Computed values

[DFT-HSE06] sapphire (Al2O3), phosphorus atom occupying an aluminum lattice site (P_Al), charge +1, spin 1/2, about C3 symmetry, nucleus: Al with 6 O at 1.82 to 2.11 Å, 3.42 Å from the atom with the most spin, mean of 3 alike (remark: this charge is never the stable one; the isotropic part lacks core polarization): smallest-magnitude principal value of the ²⁷Al hyperfine tensor = 4.56 MHz, principal ²⁷Al hyperfine coupling of second-largest magnitude = 4.66 MHz, largest-magnitude principal component of A(²⁷Al) = 6.94 MHz